First-principles data

crystal & space group & case & functional & remark & defect formation energy [eV] \\
\hline
Ta$_6$WC$_7$ & P$\bar{1}$ & neutral vacancy on the C sublattice (site 2 of 4), 42-atom supercell, elemental reference states & r2SCAN & - & 0.71 \\
GaPOS3 & P1 & neutral O vacancy, 36-atom cell, from the pure elements & r2SCAN & - & 3.82 \\
MgCdZn$_4$Te$_6$ & P3m1 & neutral vacancy on the Te sublattice (site 1 of 6), 48-atom supercell, elemental reference states & HSE06 & doubtful: it includes the strain energy of another functional's geometry & 2.56 \\
BaPt$_2$CuGa$_4$ & R$\bar{3}$m & neutral O in an interstitial position, 32-atom supercell, elemental reference states & r2SCAN & - & -3.76 \\
Sc2ZrPd3 & P4/mmm & neutral Zr vacancy, 24-atom cell, from the pure elements & r2SCAN & doubtful & 1.77 \\
Ca$_2$IrCuN & P4/mmm & neutral vacancy on the Ir sublattice, 30-atom supercell, elemental reference states & PBEsol & - & 2.32 \\
CaScPt2Al & I-4m2 & neutral Al-on-Ca antisite, 25-atom cell, from the pure elements & MACE-MPA-0 (machine-learned potential) & - & 1.63 \\
TiRh$_6$Al$_5$ & Cmmm & neutral vacancy on the Rh sublattice (next to 7 Al and 1 Ti), 36-atom supercell, elemental reference states & HSE06 & doubtful: it includes the strain energy of another functional's geometry & 2.21 \\
Y6In2CO & Fm-3m & neutral In-on-Y antisite, 30-atom cell, from the pure elements & HSE06 & doubtful: it includes the strain energy of another functional's geometry & 1.70 \\
NaK$_{2}$SbCl$_{6}$ & R3 & neutral vacancy on the potassium sublattice ($\mathrm{V_{K}}$) (site 1 of 2), 30-atom cell, chemical potentials of the pure elements & HSE06 & - & 4.28 \\
Ta$_2$W$_3$ & R$\bar{3}$m & neutral vacancy on the W sublattice (next to 6 Ta and 2 W), supercell of 35 atoms, under tantalum-rich conditions & HSE06 & doubtful: it includes the strain energy of another functional's geometry & 3.41 \\
Zr$_3$AgZn$_2$ & P4/mmm & neutral vacancy on the Zn sublattice, 24-atom supercell, elemental reference states & SevenNet-0 (machine-learned potential) & doubtful: it relaxed to a cell whose proportions differ from the given one's by over 8% & 1.61 \\
AlPSe$_3$ & C2/m & neutral vacancy on the Se sublattice (next to 2 Al and 1 P), 30-atom supercell, elemental reference states & LDA & doubtful: it includes the strain energy of another functional's geometry & 1.85 \\
BaZn$_2$Ga$_6$ & P4/mmm & neutral vacancy on the Ga sublattice (10-fold site), 36-atom supercell, elemental reference states & HSE06 & doubtful: it includes the strain energy of another functional's geometry & -0.39 \\
Sc$_2$Ga$_2$Al & P4/mbm & neutral vacancy on the Ga sublattice, 30-atom supercell, elemental reference states & HSE06 & doubtful: it includes the strain energy of another functional's geometry & 1.72 \\
Sn4Ge5Si7 & P3m1 & neutral Si vacancy (site 2 of 7), 48-atom cell, from the pure elements & r2SCAN & doubtful & 1.21 \\